hexagonal Co3Ti2Si (#194) | r2SCAN | G-modulus: 99 GPa | Young's modulus: 257 GPa